DFT results

| Compound | Case | Theory | Remark | Length of the shortest adsorbate-to-surface Cl-W bond [Å] | Length of the shortest adsorbate-to-surface W-O bond [Å] | Largest change in d(W–Cl) from the free to the adsorbed molecule [Å] |
|---|---|---|---|---|---|---|
| WCl5 on a (2×1)-O overlayer at threefold hollows on W(110), θ_O = 1/2 ML | undissociated, 0.88 molecules/nm² | r²SCAN+rVV10 | partly dissociated, with a bond stretched by over 18%; at best metastable, as a reacted form is lower in r2SCAN+rVV10 | 2.51 | 2.05 | 0.495 |